Simulation summary

monoclinic HfO2 [P21/c, no. 14], complex formed by titanium incorporated on the hafnium sublattice and tin incorporated on the hafnium sublattice, charge +1, spin 1/2, about C1 symmetry, nucleus: O with 3 Hf at 2.03 to 2.15 Å, 2.72 Å from the atom with the most spin by r2SCAN on HSE06 geometries => quadrupole coupling eQVzz/h of ¹⁷O 0.95 MHz, net spin on the atom (in its Voronoi cell) 0.056 electrons
monoclinic ZrO2 [P21/c, no. 14], technetium incorporated on the zirconium sublattice, charge -1, spin 1, about C1 symmetry, nucleus: O with 2 Zr at 2.04 to 2.13 Å and 1 Tc at 2.10 Å, 2.1 Å from the atom with the most spin by r2SCAN on HSE06 geometries => quadrupole coupling eQVzz/h of ¹⁷O -2.82 MHz, net spin on the atom (in its Voronoi cell) 0.037 electrons
theta-Al2O3, complex formed by interstitial hydrogen and nitrogen incorporated on the oxygen sublattice, charge -1, spin 1/2, on the O site with 3 Al at a mean 1.83 Å, about Cs symmetry, nucleus: O with 4 Al at 1.84 to 2.00 Å, 2.38 Å from the atom with the most spin, mean of 2 alike by r2SCAN on HSE06 geometries (remark: this charge is never the stable one) => quadrupole coupling eQVzz/h of ¹⁷O -0.70 MHz, net spin on the atom (in its Voronoi cell) 0.032 electrons